Formula, Space group, System, Method, Remark, Result
Hg2SnGeP4, I-4, -, PBEsol, -, bulk modulus 70 GPa
BaRu2BP, #107, -, HSE06, -, density of states within about 0.2 eV of the Fermi level 0.115 states/eV per atom
Ga3AlP4, #160, under uniaxial strain of -2.4% in the [0001] direction, r2SCAN, -, calculated band gap 1.65 eV
full-Heusler MnCo2Sn, -, -, PBEsol+DMFT, -, largest lasting moment of a d shell in the paramagnet 3.561 μB; largest instantaneous moment of a d shell 3.710 μB
NaScPoTe, #166, -, r2SCAN, doubtful: it includes the strain energy of another functional's geometry, energy of formation -1.28 eV/atom
KMg4PAs2, P4/mmm, -, PBEsol, without LO-TO splitting, top optical phonon 320 cm-1
Cu2InAuSn2, #115, -, HSE06, -, density of states within about 0.4 eV of the Fermi level 0.276 states/eV per atom; highest zone-centre vibration of the computed cell 185.2 cm⁻¹; energy of mixing from CuInSn and CuAuSn in the P42/mmc structure -9.067 meV/atom
Cd3ZnS3Se, Pm, -, MACE-MPA-0 (machine-learned potential), -, shear modulus (Hill average) 17.08 GPa; Young's modulus (Hill average) 46.02 GPa; Poisson's ratio (Hill average) 0.347; longitudinal speed of sound in a polycrystal 3.942 km/s; transverse speed of sound in a polycrystal 1.907 km/s; elastic Debye temperature 216.7 K
Cs4AuCuAs2, #12, -, r2SCAN, -, shortest distance from As to its first shell of neighbours 2.325 Å; longest distance from As to its first shell of neighbours 2.506 Å
CaScNi2Ga2, #164, -, r2SCAN, -, density of states within about 0.2 eV of the Fermi level 0.692 states/eV per atom
FeSi4, #69, -, PET-OMat-S (machine-learned potential), -, volume 14.3 Å³/atom
Be2Cd2SeTe3, #42, -, optPBE-vdW, -, bulk modulus 46 GPa